Calculated properties

Task: estimate the r2SCAN0 result for K2Mo2O7 (space group P-1).
Answer: a 6.950 Å, b 7.206 Å, unit-cell edge length c 7.534 Å, angle between the b and c axes 82.15 °, unit-cell angle β 68.39 ° and interaxial angle gamma 85.81 °